{"compound": "TlPu3O9", "space_group": "P-1", "method": "r2SCAN+U", "Pu 5f orbital occupancy per atom": 4.8, "centroid of the occupied Pu 5f PDOS (E_VBM = 0) [eV]": -1.98, "O 2p orbital occupancy per atom": 4.4, "centroid of the occupied O 2p PDOS (E_VBM = 0) [eV]": -3.02}
{"compound": "Na3ZnB5O10", "space_group": "P21/c", "method": "r²SCAN", "Zn 3d orbital occupancy per atom": 9.9, "centroid of the occupied Zn 3d PDOS (E_VBM = 0) [eV]": -3.55, "B 2p orbital occupancy per atom": 1.1, "centroid of the occupied B 2p PDOS (E_VBM = 0) [eV]": -4.91, "O 2p orbital occupancy per atom": 5.0, "centroid of the occupied O 2p PDOS (E_VBM = 0) [eV]": -2.91}
{"compound": "SrMn5P3", "space_group": "Cmcm", "method": "r²SCAN", "Mn 3d orbital occupancy per atom": 5.8, "barycentre of the filled part of the Mn 3d band referenced to the Fermi energy [eV]": -3.02, "P 3p orbital occupancy per atom": 4.2, "barycentre of the filled part of the P 3p band referenced to the Fermi energy [eV]": -4.54}
{"compound": "La4Ni3Cu", "space_group": "Pmm2", "method": "r²SCAN", "Cu 3d orbital occupancy per atom": 9.6, "barycentre of the filled part of the Cu 3d band referenced to the Fermi energy [eV]": -3.39}
{"compound": "Ca2IrIn3", "space_group": "P63/mmc", "method": "r²SCAN", "Ir 5d orbital occupancy per atom": 8.3, "barycentre of the filled part of the Ir 5d band referenced to the Fermi energy [eV]": -2.01, "In 5s orbital occupancy per atom": 1.2, "barycentre of the filled part of the In 5s band referenced to the Fermi energy [eV]": -5.82, "In 5p orbital occupancy per atom": 2.6, "barycentre of the filled part of the In 5p band referenced to the Fermi energy [eV]": -2.73}
{"compound": "Ni2AuSn2Sb2", "space_group": "R-3m", "method": "r²SCAN", "Ni 3d orbital occupancy per atom": 8.9, "barycentre of the filled part of the Ni 3d band referenced to the Fermi energy [eV]": -2.21, "Au 5d orbital occupancy per atom": 9.6, "barycentre of the filled part of the Au 5d band referenced to the Fermi energy [eV]": -5.28, "Sn 5s orbital occupancy per atom": 1.6, "barycentre of the filled part of the Sn 5s band referenced to the Fermi energy [eV]": -7.31}
{"compound": "Ba2PdZrSe5", "space_group": "Cmc21", "method": "r2SCAN+rVV10", "Ba 5p orbital occupancy per atom": 6.0, "barycentre of the filled part of the Ba 5p band referenced to the Fermi energy [eV]": -12.57, "Pd 4d orbital occupancy per atom": 9.0, "barycentre of the filled part of the Pd 4d band referenced to the Fermi energy [eV]": -2.88, "Zr 4d orbital occupancy per atom": 2.7, "Se 4p orbital occupancy per atom": 4.9}
{"compound": "Sc2Zn3Ga", "space_group": "Pmm2", "method": "r²SCAN", "Ga 4p orbital occupancy per atom": 3.0, "barycentre of the filled part of the Ga 4p band referenced to the Fermi energy [eV]": -2.75}
{"compound": "SrPt5Al2", "space_group": "Immm", "method": "r²SCAN", "Pt 5d orbital occupancy per atom": 9.1, "barycentre of the filled part of the Pt 5d band referenced to the Fermi energy [eV]": -3.39, "Al 3p orbital occupancy per atom": 2.1, "barycentre of the filled part of the Al 3p band referenced to the Fermi energy [eV]": -4.26}
{"compound": "La6SeBr8", "space_group": "R-3", "method": "r2SCAN+rVV10", "Br 4p orbital occupancy per atom": 5.2, "barycentre of the filled part of the Br 4p band referenced to the Fermi energy [eV]": -5.50}
{"compound": "LaScZn2", "space_group": "P4/mmm", "method": "r²SCAN", "La 5d orbital occupancy per atom": 2.7, "barycentre of the filled part of the La 5d band referenced to the Fermi energy [eV]": -1.52, "La 4f orbital occupancy per atom": 0.2, "barycentre of the filled part of the La 4f band referenced to the Fermi energy [eV]": -0.90, "Sc 3d orbital occupancy per atom": 2.1, "barycentre of the filled part of the Sc 3d band referenced to the Fermi energy [eV]": -1.48}
{"compound": "ThRuH3", "space_group": "Cmcm", "method": "r²SCAN", "Th 6d orbital occupancy per atom": 2.5, "barycentre of the filled part of the Th 6d band referenced to the Fermi energy [eV]": -4.05, "Th 5f orbital occupancy per atom": 0.6, "barycentre of the filled part of the Th 5f band referenced to the Fermi energy [eV]": -2.71, "Ru 4d orbital occupancy per atom": 7.3, "barycentre of the filled part of the Ru 4d band referenced to the Fermi energy [eV]": -2.62}
{"compound": "N2TeSe2", "space_group": "C2/m", "method": "r2SCAN+rVV10", "N 2p orbital occupancy per atom": 3.0, "centroid of the occupied N 2p PDOS (E_VBM = 0) [eV]": -6.28, "Te 5s orbital occupancy per atom": 2.0, "centroid of the occupied Te 5s PDOS (E_VBM = 0) [eV]": -11.29, "Te 5p orbital occupancy per atom": 2.8, "centroid of the occupied Te 5p PDOS (E_VBM = 0) [eV]": -4.33}
{"compound": "Ce2UNpN6", "space_group": "P21/c", "method": "r²SCAN", "N 2p orbital occupancy per atom": 3.7, "barycentre of the filled part of the N 2p band referenced to the Fermi energy [eV]": -3.34}
{"compound": "Cu3MnSe2S2", "space_group": "C2", "method": "r²SCAN", "S 3p orbital occupancy per atom": 4.9, "barycentre of the filled part of the S 3p band referenced to the Fermi energy [eV]": -3.65}
{"compound": "Ba2Pt2In3Sn", "space_group": "Cm", "method": "r²SCAN", "In 5p orbital occupancy per atom": 2.3, "barycentre of the filled part of the In 5p band referenced to the Fermi energy [eV]": -2.68, "Sn 5s orbital occupancy per atom": 1.5, "barycentre of the filled part of the Sn 5s band referenced to the Fermi energy [eV]": -7.35, "Sn 5p orbital occupancy per atom": 3.0, "barycentre of the filled part of the Sn 5p band referenced to the Fermi energy [eV]": -2.81}
{"compound": "Sc2PdPtSb2", "space_group": "Pm", "method": "r²SCAN", "Sc 3d orbital occupancy per atom": 1.8, "centroid of the occupied Sc 3d PDOS (E_VBM = 0) [eV]": -2.63, "Pd 4d orbital occupancy per atom": 9.3, "centroid of the occupied Pd 4d PDOS (E_VBM = 0) [eV]": -4.14, "Pt 5d orbital occupancy per atom": 9.0, "centroid of the occupied Pt 5d PDOS (E_VBM = 0) [eV]": -4.23}
{"compound": "Y4N3", "space_group": "Pm-3m", "method": "r²SCAN", "Y 4d orbital occupancy per atom": 1.6, "barycentre of the filled part of the Y 4d band referenced to the Fermi energy [eV]": -2.86, "N 2p orbital occupancy per atom": 4.2, "barycentre of the filled part of the N 2p band referenced to the Fermi energy [eV]": -3.41}
{"compound": "Rh2IrGa3", "space_group": "P4/mmm", "method": "r²SCAN", "Ga 4p orbital occupancy per atom": 2.1, "barycentre of the filled part of the Ga 4p band referenced to the Fermi energy [eV]": -5.24}
{"compound": "indium fluoride", "space_group": "Pnma", "method": "r²SCAN", "In 5s orbital occupancy per atom": 0.4, "centroid of the occupied In 5s PDOS (E_VBM = 0) [eV]": -3.88, "In 5p orbital occupancy per atom": 0.5, "centroid of the occupied In 5p PDOS (E_VBM = 0) [eV]": -2.02, "F 2p orbital occupancy per atom": 5.6, "centroid of the occupied F 2p PDOS (E_VBM = 0) [eV]": -0.97}
{"compound": "Pd14CuIn", "space_group": "Amm2", "method": "r²SCAN", "Pd 4d orbital occupancy per atom": 9.3, "barycentre of the filled part of the Pd 4d band referenced to the Fermi energy [eV]": -2.52, "Cu 3d orbital occupancy per atom": 9.8, "barycentre of the filled part of the Cu 3d band referenced to the Fermi energy [eV]": -2.11, "In 5s orbital occupancy per atom": 1.1, "barycentre of the filled part of the In 5s band referenced to the Fermi energy [eV]": -6.56}
{"compound": "RbK2Ag3P2", "space_group": "R-3m", "method": "r2SCAN+rVV10", "P 3p orbital occupancy per atom": 4.4, "centroid of the occupied P 3p PDOS (E_VBM = 0) [eV]": -1.56}
{"compound": "Pt9AuSn2", "space_group": "P4/mmm", "method": "r²SCAN", "Sn 5p orbital occupancy per atom": 2.5, "barycentre of the filled part of the Sn 5p band referenced to the Fermi energy [eV]": -5.24}
{"compound": "CH5PO3N2", "space_group": "P-1", "method": "r2SCAN+rVV10", "O 2p orbital occupancy per atom": 5.0, "centroid of the occupied O 2p PDOS (E_VBM = 0) [eV]": -2.52, "N 2p orbital occupancy per atom": 4.1, "centroid of the occupied N 2p PDOS (E_VBM = 0) [eV]": -5.06}
{"compound": "Pd5GaSi", "space_group": "P4/mmm", "method": "r²SCAN", "Si 3p orbital occupancy per atom": 2.7, "barycentre of the filled part of the Si 3p band referenced to the Fermi energy [eV]": -4.06}
{"compound": "spessartine (Mn3Al2Si3O12)", "method": "r2SCAN+U", "Mn 3d orbital occupancy per atom": 5.2, "centroid of the occupied Mn 3d PDOS (E_VBM = 0) [eV]": -1.99, "Al 3p orbital occupancy per atom": 0.7, "centroid of the occupied Al 3p PDOS (E_VBM = 0) [eV]": -5.59, "Si 3p orbital occupancy per atom": 0.9, "centroid of the occupied Si 3p PDOS (E_VBM = 0) [eV]": -5.38}
{"compound": "Y2CoPdO6", "space_group": "P21/c", "method": "r2SCAN+U", "O 2p orbital occupancy per atom": 5.0, "centroid of the occupied O 2p PDOS (E_VBM = 0) [eV]": -2.99}
{"compound": "V3SI7", "space_group": "Cm", "method": "r2SCAN+U+rVV10", "V 3d orbital occupancy per atom": 3.6, "centroid of the occupied V 3d PDOS (E_VBM = 0) [eV]": -1.84, "S 3p orbital occupancy per atom": 4.7, "centroid of the occupied S 3p PDOS (E_VBM = 0) [eV]": -2.68, "I 5p orbital occupancy per atom": 5.3, "centroid of the occupied I 5p PDOS (E_VBM = 0) [eV]": -2.26}
{"compound": "RbSiTe3", "space_group": "P-1", "method": "r2SCAN+rVV10", "Rb 4p orbital occupancy per atom": 6.0, "centroid of the occupied Rb 4p PDOS (E_VBM = 0) [eV]": -11.10, "Si 3p orbital occupancy per atom": 2.5, "Te 5s orbital occupancy per atom": 1.8, "centroid of the occupied Te 5s PDOS (E_VBM = 0) [eV]": -10.56, "Te 5p orbital occupancy per atom": 4.4}
{"compound": "Mg4Rh2GaSi", "space_group": "P-6m2", "method": "r²SCAN", "Si 3p orbital occupancy per atom": 3.4, "barycentre of the filled part of the Si 3p band referenced to the Fermi energy [eV]": -3.23}
{"compound": "Ni2Fe3Sb(PO4)6", "space_group": "R3", "method": "r2SCAN+U", "Sb 5p orbital occupancy per atom": 1.1, "centroid of the occupied Sb 5p PDOS (E_VBM = 0) [eV]": -7.18, "P 3p orbital occupancy per atom": 1.0, "centroid of the occupied P 3p PDOS (E_VBM = 0) [eV]": -5.29, "O 2p orbital occupancy per atom": 5.1, "centroid of the occupied O 2p PDOS (E_VBM = 0) [eV]": -3.09}
{"compound": "Ti3PtO", "space_group": "I4/mcm", "method": "r²SCAN", "Ti 3d orbital occupancy per atom": 2.8, "barycentre of the filled part of the Ti 3d band referenced to the Fermi energy [eV]": -2.17, "Pt 5d orbital occupancy per atom": 8.9, "barycentre of the filled part of the Pt 5d band referenced to the Fermi energy [eV]": -4.11, "O 2p orbital occupancy per atom": 4.9, "barycentre of the filled part of the O 2p band referenced to the Fermi energy [eV]": -8.10}